Simulation summary

## tetragonal ordered CdSe0.5S0.5 (P-4m2), substitutional N on the Se site
r2SCAN+rVV10 with HSE06 band edges results
remark: further charges may be stable
transition level above valence band (0/-1): 0.42 eV
transition level below conduction band (0/-1): 1.34 eV

## Ag4CdSi2S7 (Cc), Co on Cd's site
DFT-HSE06 results
transition level above valence band (0/-1): 2.05 eV
transition level below conduction band (0/-1): 0.33 eV

## Sr3P4 (Fdd2), O on P's site, site 16b at 0.09 0.17 0.99
r2SCAN+rVV10 with HSE06 band edges results
remark: further charges may be stable
transition level above valence band (+1/-1): 0.70 eV
transition level below conduction band (+1/-1): 0.79 eV

## ZnAl2Te4 (I-4), interstitial H
DD-RSH-CAM results
transition level above valence band (+1/-1): 1.27 eV
transition level below conduction band (+1/-1): 1.43 eV